Computed values

At the DFT-PBEsol level, N_O (site 2 of 2) in Sr₂Co₂O₅ (space group P4/mmm) (5% N) shows an electronic density of states near the Fermi level (within about 0.4 eV) of 0.580 states/eV per atom, a degree of spin polarisation around EF of -68.60 %, a net spin magnetic moment per cell of 21.51 Bohr magnetons and a maximum local spin moment of 2.237 Bohr magnetons.